Crystal & Space group & System & Functional & d(Si–Si) (most elongated Si–Si bond, tensile strain ε = 27.5%) [Å] \\
\hline
Si & P6$_3$/mmc, no. 194 & hexagonal-diamond structure, in tension along [10-10], other stresses relaxed & DFT (r2SCAN) & 2.818 \\